Calculated properties

We ran rev-vdW-DF2 on the band of the Si-O stretch of OH bonded to Si (mixed with the motion of the slab's own bonds; the higher in wavenumber of 2 such; one mode per cell) at the reacting site before the step O-MoCl4* + H2O → O-MoCl3(OH)* + HCl (earlier: MoCl5 binds at O-H and loses Cl as HCl) on hydroxylated α-cristobalite SiO2(101) (single silanols, 4.9 OH/nm²) (1.6 nm² supercell) (remark: such values missed their lab check in r2SCAN+rVV10) and found that its harmonic wavenumber is 941 cm-1.
When the ligand transfer F* + SiHCl(CH3)2 → Cl* + SiHF(CH3)2, which hands Cl to a top In atom (originally bonded to 3 O and 3 F) on fluorinated bixbyite In2O3(111) with 3.4 F/nm² (surface unit cell of 1.78 nm²) is calculated with RPBE//r²SCAN+rVV10 (remark: not checked against measurements; the reagent may bind far more strongly at the surface's O), the adsorption energy before reaction (negative if bound) is 0.37 eV.